Simulation summary

Calculations on KH3F4 in R-3c (+3% uniaxial strain along [1-100]) with PBE (remark: doubtful) yield a direction-averaged hole mass m$_h$ (harmonic mean) of 8.422 m0.
With revTPSS, we obtain for wurtzite SiC (+0.8% (10$\bar{1}$0) biaxial strain) a direction-averaged hole mass m$_h$ (harmonic mean) of 0.668 m0. Experiment gives unstrained SiC (phase not stated) a hole mass of 1 m_e.
Calculations on cubic TiBaO$_3$ in Pm$\bar{3}$m with r2SCAN (remark: doubtful) yield a direction-averaged hole mass m$_h$ (harmonic mean) of 1.191 m0.
With WC, we obtain for InYO$_3$ in R3c a direction-averaged hole mass m$_h$ (harmonic mean) of 2.033 m0.
Calculations on Zr$_2$Sc$_2$O$_7$ in Fd$\bar{3}$m with PBEsol (remark: doubtful) yield a direction-averaged hole mass m$_h$ (harmonic mean) of 1.109 m0.
Calculations on K2BaGeO4 in I-4 (at 6 GPa) with PBEsol yield a direction-averaged hole mass m$_h$ (harmonic mean) of 2.076 m0.
With PBE, we obtain for GeSiO$_4$ in C2/m a direction-averaged hole mass m$_h$ (harmonic mean) of 1.265 m0.
With r²SCAN+D3(BJ), we obtain for SnPtS4 in P3m1 (+1.6% biaxial strain in the (0001) plane) (remark: doubtful) a direction-averaged hole mass m$_h$ (harmonic mean) of 1.493 m0.
Calculations on PbCdS2 in P3m1 (at 4 GPa) with r2SCAN yield a direction-averaged hole mass m$_h$ (harmonic mean) of 0.621 m0.
With PBE, we obtain for an isolated sheet of SnBrI a direction-averaged hole mass m$_h$ (harmonic mean) of 1.080 m0.
Calculations on CoKO$_2$ in I$\bar{4}$ with PBEsol+U (remark: doubtful) yield a direction-averaged hole mass m$_h$ (harmonic mean) of 3.784 m0.
Calculations on Hf$_3$Si$_3$N$_8$ in Pm with LDA (remark: doubtful) yield a direction-averaged hole mass m$_h$ (harmonic mean) of 1.986 m0.
Calculations on MoWTe$_4$ in P$\bar{6}$m2 (at 1.5 GPa) with LDA (remark: doubtful) yield a direction-averaged hole mass m$_h$ (harmonic mean) of 1.235 m0.
With PBEsol, we obtain for tetragonal perovskite VPbO$_3$ (+0.75% (001) biaxial strain) (remark: doubtful: the gap is so narrow that the bands may be inverted) a direction-averaged hole mass m$_h$ (harmonic mean) of 4.078 m0.
Calculations on Al$_2$In$_3$P$_5$ in R3m with PBE+D3(BJ) yield a direction-averaged hole mass m$_h$ (harmonic mean) of 0.223 m0.
Calculations on rock-salt SrSe in Fm$\bar{3}$m with PBEsol yield a direction-averaged hole mass m$_h$ (harmonic mean) of 0.398 m0.
Calculations on PbSnPSb in R3m with RPBE yield a direction-averaged hole mass m$_h$ (harmonic mean) of 0.275 m0.
Calculations on BaSc2B2O7 in R32 with r²SCAN+rVV10 yield a direction-averaged hole mass m$_h$ (harmonic mean) of 2.463 m0.
Calculations on YLiNCl in R3m with WC yield a direction-averaged hole mass m$_h$ (harmonic mean) of 1.801 m0.
With r²SCAN+rVV10, we obtain for SnGeP$_2$ in R3m a direction-averaged hole mass m$_h$ (harmonic mean) of 0.320 m0.
With PBEsol, we obtain for rutile-type CaBr2 in P42/mnm (-2% uniaxial strain along [110]) a direction-averaged hole mass m$_h$ (harmonic mean) of 1.579 m0, a strain energy of 2.085 meV per atom and a uniaxial normal stress (compression negative) of -0.977 GPa.
With rev-vdW-DF2, we obtain for GeBi$_3$SbTe$_7$ in P3m1 (uniaxially strained by +2.4% along [11$\bar{2}$0], zero transverse strain) (remark: doubtful: the gap is so narrow that the bands may be inverted) a direction-averaged hole mass m$_h$ (harmonic mean) of 0.087 m0.
Calculations on an isolated sheet of BiSbSeTe$_2$ (+4.5% in-plane uniaxial strain perpendicular to the shortest lattice vector) with PBE+D3(BJ) yield a direction-averaged hole mass m$_h$ (harmonic mean) of 0.397 m0, a strain energy of 11.37 meV per atom and a uniaxial stress (tension positive) of 2.634 N/m.
Calculations on ScGa2AlN4 in P-42m (+0.5% biaxial strain in the (001) plane) with PBE yield a direction-averaged hole mass m$_h$ (harmonic mean) of 1.661 m0.
With LDA, we obtain for Sn$_2$CO$_6$ in C222 (remark: doubtful) a direction-averaged hole mass m$_h$ (harmonic mean) of 3.515 m0.
With PBE, we obtain for SiGe$_3$O$_8$ in C2 (-2.4% (010) biaxial strain) (remark: doubtful) a direction-averaged hole mass m$_h$ (harmonic mean) of 2.799 m0.
With PBE, we obtain for GaYSrO$_4$ in I4mm (at 12 GPa) (remark: doubtful) a direction-averaged hole mass m$_h$ (harmonic mean) of 1.401 m0.
With GLLB-SC, we obtain for an isolated sheet of Ge$_2$SeTe (+2% in-plane uniaxial strain perpendicular to the shortest lattice vector) a direction-averaged hole mass m$_h$ (harmonic mean) of 0.198 m0.
With PBEsol, we obtain for HfSi$_3$C$_4$ in P3m1 a direction-averaged hole mass m$_h$ (harmonic mean) of 0.377 m0.
Calculations on cubic GeTiO$_3$ with LDA (remark: doubtful) yield a direction-averaged hole mass m$_h$ (harmonic mean) of 1.415 m0.
Calculations on Sr2HfTiO6 in P4/mcc with PBEsol (remark: doubtful) yield a direction-averaged hole mass m$_h$ (harmonic mean) of 2.130 m0.
With LDA, we obtain for Ga3AlN4 in P3m1 (+0.5% biaxial strain in the (0001) plane) a direction-averaged hole mass m$_h$ (harmonic mean) of 0.605 m0, a strain energy of 0.720 meV per atom and an avg. in-plane stress (+ = tension) of 2.269 GPa.